## GeSe (space group P63/mmc)
rev-vdW-DF2 results
ρ_calc: 5.487 g/cc
average nearest-neighbor distance ⟨d_NN⟩: 2.846 Å
unit cell dimension a: 3.903 Å
c: 6.954 Å
closest interatomic contact involving germanium: 2.846 Å
experimental value: GeSe (Pnma): density = 5.6 g/cm³